DFT results

NbSi2C3 (P6_3mc)
functional: MS-PBEl
ΔH_f: 0.03 eV per atom

MnPtNi4 (Cmmm), +0.75% uniaxial strain along [100]
functional: HSE12s
calculated band gap: 0.00 eV

Mo3TiCN3 (P3m1)
functional: SevenNet-l3i5 (machine-learned potential)
lowest q = 0 optical phonon frequency ν_opt (minus sign if imaginary): 64.32 cm-1

CsIrSe2 (cesium iridium selenide) (R-3m)
functional: PBEsol
ΔH_f: -0.62 eV per atom

LuScN2 (C2/m)
functional: SevenNet-0 (machine-learned potential)
ΔH_f: -1.92 eV per atom

ordered GaSb0.625As0.375 (I-4m2)
functional: HSE06
remark: doubtful: it includes the strain energy of another functional's geometry
mixing energy relative to GaAs and GaSb in the F-43m structure: 34.95 meV/atom

ordered Sn0.75Si0.25O2 (Immm)
functional: HSE06
calculated min. direct gap: 3.403 eV

Ga7P3As2Sb2 (R3m)
functional: AK13
calculated band gap: 0.27 eV

intermetallic Co2FeSn3 (Cmmm)
functional: PBEsol
remark: not the ground state
mean atomic volume: 16.6 A^3/atom

CsRbI2O6 (Pm)
functional: r²SCAN
ΔH_f: -1.06 eV per atom

ZrTiSSe3 (P3m1), cell parameters taken from TiPtSSe3
functional: r²SCAN+rVV10
DOS within ~0.2 eV of E_F: 0.135 states/eV per atom

alpha-germanium monotelluride, [11-20] axis strained uniaxially by +1%
functional: MS0
calculated band gap: 0.35 eV
experiment: unstrained GeTe (R3m): optical gap = 0.5 eV

RbCsCaH4 (rubidium cesium calcium hydride) (I4mm)
functional: PET-MAD-S 1.6 (machine-learned potential)
arithmetic mean of the Voigt and Reuss shear moduli: 13.98 GPa
Hill-averaged Young's modulus: 32.95 GPa
elastic tensor component C11: 42.12 GPa
elastic tensor component C12: 6.03 GPa
elastic tensor component C13: 6.23 GPa
elastic tensor component C33: 33.26 GPa

AuBGeO4 (I-4)
functional: PBEsol
ΔH_f: -1.37 eV per atom

SrMo2O4 (strontium molybdenum oxide) (I4_1/amd)
functional: r²SCAN
effective mass of electrons: 0.83 mₑ

V3B4 (Immm), +2% uniaxial strain along [100]
functional: r²SCAN
remark: without LO-TO splitting
maximum zone-center phonon frequency (no LO-TO splitting): 904 cm-1

NiSi2 (Pnnm)
functional: r²SCAN+rVV10
DOS within ~0.2 eV of E_F: 0.272 states/eV per atom

ordered AlTe0.5Se0.5 (P-6m2)
functional: rVV10
remark: doubtful
effective mass of electrons: 0.16 mₑ

intermetallic SrCaAu2Ga2 (P-3m1), [1-100] axis strained uniaxially by +0.75%
functional: PBEsol
DOS within ~0.2 eV of E_F: 0.533 states/eV per atom
energy difference ΔE with respect to the unstrained lattice: 0.411 meV/atom
applied uniaxial stress (σ > 0 for tension): 0.807 GPa

Bi2S2ICl (Pm)
functional: PET-OMat-S+D3(BJ) (machine-learned potential)
mean atomic volume: 30.4 A^3/atom

NbV2N (C2/m)
functional: r²SCAN
ΔH_f: -0.83 eV per atom

ordered Cs1.5Rb0.5Se (P-4m2)
functional: PBEsol
bulk elastic modulus: 14 GPa

TiFe4S4 (I4/m)
functional: PBEsol
ΔH_f: -0.58 eV per atom

Sc3Se2S (Cmcm)
functional: SevenNet-l3i5 (machine-learned potential)
bulk elastic modulus: 85 GPa